r2SCAN meta-GGA gives zinc blende NbN (#216) (at a pressure of 1.5 GPa) a D_calc of 6.668 g/cm³, an average nearest-neighbor distance ⟨dNN⟩ of 2.052 Å and a closest interatomic contact involving niobium of 2.052 Å. When NbN (δ, cubic, B1 (rock-salt), Fm-3m) at ambient pressure is measured, the density is 8.47 g/cm³ (calculated from X-ray lattice constants). PET-OMat-S (machine-learned potential) gives BiRh₃Mn₂ (#164) a G_Hill of 37.54 GPa, a Hill-averaged Young's modulus of 103.8 GPa, a second-order elastic constant C11 of 225.2 GPa, a second-order elastic constant C12 of 112.9 GPa, a second-order elastic constant C13 of 110.8 GPa and a second-order elastic constant C33 of 210.5 GPa.